First-principles data

Q: What does HSE06 give for cubic TiTaWRh intermetallic in F-43m, No. 216?
A: The theoretical E_g is 0.00 eV.